Simulation summary

zinc-blende BeSe (F-43m, #216), carriers: holes; PBEsol, with the gap widened to HSE06's; ion-clamped dielectric constant (E_g increased to the HSE06 value) 5.5; static dielectric constant with the band gap corrected to the HSE06 value 7.2
rhombohedral LiSmSe2 (R-3m, #166), carriers: both; PBEsol, with the gap widened to HSE06's (remark: 4f levels left out); ion-clamped dielectric constant (E_g increased to the HSE06 value) 6.4; static dielectric constant with the band gap corrected to the HSE06 value 22.3
half-Heusler NaMgP, carriers: holes; PBEsol, with the gap widened to HSE06's; ion-clamped dielectric constant (E_g increased to the HSE06 value) 6.3; static dielectric constant with the band gap corrected to the HSE06 value 10.8
orthorhombic Rb2PtSe2 (Immm, #71), carriers: holes; PBEsol, with the gap widened to HSE06's; ion-clamped dielectric constant (E_g increased to the HSE06 value) 5.1; static dielectric constant with the band gap corrected to the HSE06 value 8.6
rhombohedral LiSmS2 (R-3m, #166), carriers: both; PBEsol, with the gap widened to HSE06's (remark: 4f levels left out); ion-clamped dielectric constant (E_g increased to the HSE06 value) 5.5; static dielectric constant with the band gap corrected to the HSE06 value 22.1
cubic CsAu (Pm-3m, #221), carriers: holes; PBEsol, with the gap widened to HSE06's; ion-clamped dielectric constant (E_g increased to the HSE06 value) 5.6; static dielectric constant with the band gap corrected to the HSE06 value 9.4
NaBeN (P-6m2), carriers: holes; PBEsol, with the gap widened to HSE06's; ion-clamped dielectric constant (E_g increased to the HSE06 value) 4.2; static dielectric constant with the band gap corrected to the HSE06 value 8.7
hexagonal Li2O2; PBEsol, with the gap widened to HSE06's; ion-clamped dielectric constant (E_g increased to the HSE06 value) 2.7; static dielectric constant with the band gap corrected to the HSE06 value 8.6
Cd2SbI (I-42d), carriers: electrons; PBEsol, with the gap widened to HSE06's; ion-clamped dielectric constant (E_g increased to the HSE06 value) 7.2; static dielectric constant with the band gap corrected to the HSE06 value 12.0